hydroxylated monoclinic HfO2(-111) with terminal and bridging OH densities of 2.3 and 2.3 nm⁻² respectively, band of the O-H stretch of OH bonded to Hf (one mode per cell) at the reacting site after the step O-H* + O-Hf(OH)3* → (O)2Hf(OH)2* + H2O (earlier: HfCl4 binds at O-H and loses Cl as HCl, then H2O replaces the grafted group's Cl with OH, releasing HCl (three times)), 1.3 nm² cell
functional: rev-vdW-DF2
remark: the product may have lower forms
average bond length for the stretching mode: 0.964 Å

otherwise clean Si(001)-2×1, band of the antisymmetric Si-H stretch of SiH2 bonded to two Ge (one mode per cell) at the reacting site before the step SiH2* → SiH* + H* (bridging neighbouring atoms of two dimers in one row (Ge and Ge)), 2.4 nm² cell
functional: PBEsol
average bond length for the stretching mode: 1.506 Å

β-Si3N4(0001) functionalized with NH2 at 6.0/nm² and NH at 6.0/nm², band of the symmetric N-H stretch of weakly hydrogen-bonded NH2 bonded to Si (one mode per cell) at the reacting site after the step N-HfCl3* + N2H4 → N-HfCl2(NHNH2)* + HCl (earlier: HfCl4 binds at N-H and loses Cl as HCl), 1.5 nm² cell
functional: PBEsol
remark: the product may have lower forms
average bond length for the stretching mode: 1.022 Å

amorphous SiO2 surface with 4.1 OH groups per nm², band of the symmetric Mo-Cl stretch of Cl bonded to Mo (one mode per cell) at the reacting site after the step O-H* + O-MoOCl3* → (O)2MoOCl2* + HCl (earlier: MoOCl4 binds at O-H and loses Cl as HCl), 1.5 nm² cell
functional: r2SCAN+rVV10
remark: one small patch, and a learned potential made the glass; the product may have lower forms
average bond length for the stretching mode: 2.308 Å
Cartesian spring constant between the bonded atoms along the internuclear axis: 10.2 eV/Å²

amorphous InGaZnO4 surface with 6.9 OH groups per nm², band of the antisymmetric Si-Cl stretch of Cl bonded to Si (3 modes per cell) at the reacting site before the step O-Si(SiCl3)Cl2* + H2O → O-Si(SiCl3)Cl(OH)* + HCl (earlier: Si2Cl6 binds at O-H and loses Cl as HCl; SiCl3 = trichlorosilyl), 1.2 nm² cell
functional: rev-vdW-DF2
remark: one small patch, and a learned potential made the glass
average bond length for the stretching mode: 2.064 Å

Ru(0001), with a quarter layer of O in hcp hollows (2×2), band of the C-H stretch of CH2 bonded to C and Ru (the higher in wavenumber of 2 such; one mode per cell) at the reacting site after the step Pt(MeCp)Me3 → C9H15Pt* + H* (Pt(MeCp)Me3 dissociates at a C-H bond of the ring's methyl), 1.0 nm² cell
functional: PBEsol
remark: the product may have lower forms
average bond length for the stretching mode: 1.109 Å